DFT results

G0W0 from r2SCAN + r2SCAN relaxation energies run on wurtzite BeO, As_O defect (remark: the host's gap may be too narrow; not converged with the cell's size; not checked against measurements) finished: (0/-1) charge transition level above the VBM = 5.61 eV
rev-vdW-DF2 run on Co(Me-amd)2 adsorbed on Si-terminated CoSi2(111), Me-amd: N,N'-dimethylacetamidinate finished: change in zero-point energy upon adsorption = 0.14 eV, q_Bader(ads) = -1.09 e, change in work function due to adsorption of one adsorbate per 1.49 nm² = -1.63 eV, maximum harmonic vibrational wavenumber of the adsorbate = 3067 cm-1
r2SCAN run on interstitial H near the Si0.75Ge0.25/Si(001) interface, with the Si0.75Ge0.25 pseudomorphic, 6.8 Å into Si, measured from interface 1, 2 Si bonds (q = +1), 1 Si bonds (q = -1) (remark: one site in one model; the same calculation in HSE06 missed its lab check) finished: Fermi level position above the Si0.75Ge0.25 VBM where the stable charge state changes between +1 and -1 = 0.30 eV
r2SCAN+rVV10//rev-vdW-DF2 run on F–H bond scission in adsorbed HF on Rh(111) with a F precoverage of 13.9 × 10^14 cm⁻², slab area 1.01 × 10⁻¹⁴ cm² per cell (remark: not checked against measurements; an adsorbed state may be short-lived; an adsorbed atom has sunk below the surface; the products may have a lower form, or attract; the slab's lower magnetic state isn't used) finished: reaction energy at infinite separation of the adsorbed species = 2.12 eV
r2SCAN run on InGaZnO4 (amorphous), O atom (bonded to 2 Ga and 1 Zn; 3.23 Å from the defect) at an O vacancy (charge 0; the missing O was bonded to 2 In, 1 Ga and 1 Zn; nearest metals In at 1.9 Å, Zn at 2.0 Å, Ga at 2.0 Å, In at 2.1 Å and Zn at 3.3 Å) (remark: such values missed their lab check; a learned potential made the glass) finished: ¹⁷O quadrupole coupling C_Q (eQV_zz/h) = 4.34 MHz, quadrupolar asymmetry parameter ηQ = 0.31
PBEsol on r2SCAN+rVV10 geometries run on a shorted capacitor of polar (Pca21) HfO2 (001) between B-ended ZrB2(0001) electrodes, 8 cation planes thick, AlB2-type ZrB2 strained to fit the film, abrupt single-domain model, polarization counted from cubic fluorite (remark: not checked against measurements) finished: out-of-plane electric field Ez inside the film (negative if antiparallel to P) = 3.9 MV/cm
PBEsol on r2SCAN+rVV10 geometries run on wurtzite Al0.86Sc0.14N(0001) capacitor with short-circuited Mo(111) electrodes, monodomain layer 8 cation planes thick, lower-fraction cation ordered into zigzag chains, abrupt junctions, bcc Mo strained to be commensurate with the layer (remark: the same calculation in r2SCAN+rVV10 missed its lab check; the electrode is strained by up to 5.8%; includes any change in the interface's bonding) finished: change in electron Schottky barrier height on polarization reversal (P away from minus toward the electrode) = 0.24 eV
PBEsol run on interstitial P at the Σ3 (111)[1-10] symmetric tilt grain boundary in bcc W, one P atom per 0.17 nm² of boundary, pulled along its normal at 0 K with the lateral lattice held, 30-site bicrystal 4.5 Å across at its narrowest with boundaries 14 Å apart, strain counted from the clean bicrystal's length, tension positive finished: axial stress at an applied strain of 0% = -17.6 GPa, axial stress at an applied strain of 3% = -2.1 GPa, axial stress at an applied strain of 6% = 7.6 GPa, axial stress at an applied strain of 9% = 16.5 GPa, axial stress at an applied strain of 12% = 23.3 GPa, axial stress at an applied strain of 13.5% = 25.6 GPa
transition-state theory on r2SCAN+rVV10 (no better than guessing on published processes) run on bare W(110) versus amorphous SiO2 with 4.1 OH per nm², initial uptake of HfCl4 after the inhibitor acetylacetone (enol) (100 Pa; a layer with a one-molecule gap in each cell wherever it stays), precursor at 10 Pa (remark: this method missed its lab check on sticking probabilities; first steps on ideal surfaces, not a film's selectivity; one patch of a glass that a learned potential made; the slab has a lower form; this approach missed its lab check on selectivity; uptake on W(110) may be too high) finished: decadic logarithm of the uptake rate ratio r(W(110))/r(SiO2) at 150 °C = 0.0, decadic logarithm of the uptake rate ratio r(W(110))/r(SiO2) at 250 °C = 0.0, decadic logarithm of the uptake rate ratio r(W(110))/r(SiO2) at 350 °C = 0.0
PBE0-D3(BJ)/SMD//B3LYP-D4 run on aqueous-phase H2O2 oxidation of the Ge-H bond in the GeH(GeH3)2-H cluster model of Ge, one-step oxidation pathway at c_etchant = 1 M, model with 2 additional explicit H₂O (remark: this method missed its lab check) finished: reactant-complex free energy at 25 °C, referenced to the free reactants = 24.7 kJ mol⁻¹, Gibbs free energy of activation relative to the separated reactants at 25 °C (Ge–O and H–O forming, Ge–H and O–O breaking, 3 H transferred) = 123.3 kJ mol⁻¹, Gibbs energy ΔG of the post-reactive complex relative to the reactants at infinite separation (25 °C) = -337.4 kJ mol⁻¹
rev-vdW-DF2 run on SiTi(2 1 0) (space group Pnma), outer planes as cut: Si2/Si2/Ti2/Ti2 at depths of 0.0/1.6/1.8/2.3 Å, axes: 6.5 × 3.6 × 5.0 Å (remark: not checked against measurements) finished: WF = 5.13 eV
PBE0-D3(BJ) run on the gas-phase reaction SBr2 → SBr + Br finished: S-Br bond distance to the departing ligand in the reactant complex = 2.171 Å, total WMBO to the leaving ligand = 0.99, reciprocal of the compliance constant of the bond that breaks = 239 N/m, net charge on the dissociating ligand in the undissociated reactant from Bader analysis = -0.08 e, vertical electronic dissociation energy (unrelaxed fragments) = 228 kJ mol⁻¹